Computed values

a-InGaZnO4 cooled at a rate of 270 × 10¹² K/s, O atom (bonded to 1 In, 1 Ga and 1 Zn; 3.18 Å from the defect) at interstitial H (charge +1; as a hydroxyl; nearest metals Zn at 2.5 Å, Ga at 2.6 Å, In at 2.6 Å, Zn at 2.9 Å and In at 3.1 Å) by HSE06 on r2SCAN geometries (remark: such values missed their lab check; a learned potential made the glass) => quadrupole coupling C_Q of ¹⁷O 5.41 MHz